[r²SCAN] SrRh4Si3 (P4/mmm), v(Si) (q = 0) (8-fold site), 32 atoms/cell: mean outward shift of the defect site's first shell of neighbours = -0.006 Å, largest shift of a host atom = 0.060 Å
[DFT-LDA] hexagonal PuGa3, Al(Ga), 1-in-18 replacement (remark: not the ground state): density of states within about 0.4 eV of the Fermi level = 1.818 states/eV per atom, spin polarisation near the Fermi level = 75.69 %, net spin moment of the cell = 31.68 μB, largest spin moment on one atom = 4.782 μB
[GGA-PBEsol] La2Cu3Ga4Ge (P-4m2), neutral Cu vacancy (4-fold site), 40-atom cell: density of states within about 0.4 eV of the Fermi level = 0.419 states/eV per atom
[r²SCAN] CuPSe (Pnma): density of states within about 0.4 eV of the Fermi level = 0.183 states/eV per atom
[PET-OMAD-S (machine-learned potential)] Ca2Ir2In (P4/mbm): formation energy = -0.34 eV per atom
[r²SCAN] Ba4TeSeH4 (Cmmm): shear modulus (Hill average) = 17.46 GPa, Young's modulus (Hill average) = 44.73 GPa, energy of mixing from Ba2TeH2 and Ba2SeH2 in the I4/mmm structure = 11.01 meV/atom, Poisson's ratio (Hill average) = 0.281, longitudinal speed of sound in a polycrystal = 3.420 km/s, transverse speed of sound in a polycrystal = 1.887 km/s
[r²SCAN] K2HfPoO6 (Fm-3m), Ta(Hf), 1-in-4 replacement (remark: doubtful): substitution energy = 0.62 eV
[HSE12s] Ag2SiTe3 (Cmc21), (010) surface, 7.6 Å film: calculated band gap = 1.82 eV
[GGA-PBEsol] Ti2Ir6B (Fm-3m), Nb substituting for Ti, 1 in 8: substitution energy = 0.81 eV
[r2SCAN+SOC] MgPt2Si2(0 1 0) slab (C2/m), 10.3 Å thick film: work function = 4.42 eV
[DD-r2SCANH] MoO3 (P1), neutral Mo vacancy (site 2 of 4), 32-atom cell (remark: doubtful): calculated widest gap near the Fermi level = 1.762 eV; vs experiment: undoped MoO3 (Pnma): optical gap 3.05 eV (approximate)
[HSE] Zr2Ag3 (P4/nmm): calculated band gap = 0.00 eV
[HSE] Ru3CoAl4(1 0 0) slab (I4/mmm), 10.4 Å thick film: calculated band gap = 0.00 eV
[GGA-PBEsol] SnGe (R3m), neutral Sn vacancy (site 5 of 7), 42-atom cell, Ge-rich: formation energy = 0.91 eV
[r²SCAN] Ag2Cu3NiSn2 (Pm), neutral Ni vacancy, 32-atom cell, from the pure elements: formation energy = 0.37 eV
[DFT-LDA] AuHS (Aem2), two-dimensional structure, N = 2 layers: ionization energy = 5.01 eV